crystal & space group & method & magnetic moment per atom [μ_B/atom] \\
\hline
Sn$_7$HfAlGa$_{15}$O$_{40}$ & P1 & r2SCANh & 0.0 \\